Calculated properties

- Tl2Ru2O7 (space group Fd-3m, #227): DFT-r2SCAN calculated density 9.00 g/cm3, decomposition energy ΔEd (compound minus competing phases) -6 meV atom⁻¹, cohesive energy Ec 4.37 eV/atom